amorphous SiO2 with 4.1×10¹⁴ OH/cm², reaction O-SiH2(NEt2)* → O-SiH2(NHEt)* + CH2=CH2 (alkene elimination; following O-H* + SiH2(NEt2)2 → O-SiH2(NEt2)* + HNEt2; the grafted Si is bonded to one O of the surface), 1.45 nm² supercell by ωB97M-V//r2SCAN+rVV10 (remark: not checked against measurements; one patch of a glass that a learned potential made) -> forward reaction barrier, Ea,fwd 2.26 eV, backward barrier from the adsorbed products 1.43 eV
clean strained-Si (001) surface (2×1, +1.5% in-plane strain), reaction SiH2Cl2(g) → SiH2Cl* + Cl* (dissociative adsorption; the two halves go to the two atoms of one dimer) at whichever two nearby dimer atoms give the lowest path (bare Si and bare Si), 2.44 nm² supercell by r2SCAN+rVV10 (remark: this method missed its lab check on barriers; a barrierless path may exist) -> transition-state energy relative to the adsorbed state 0.13 eV, ΔE‡ measured from the infinitely separated reactants -0.29 eV, energy barrier of the reverse step 2.11 eV, effective energy barrier (largest climb from any state to any later state on the path) 0.13 eV